Computed values

formula, space group, functional, net magnetic moment [μB/atom]
LuCoSi, No. 62, r²SCAN, 0.0
KLi6IrO6, No. 166, r²SCAN, 0.0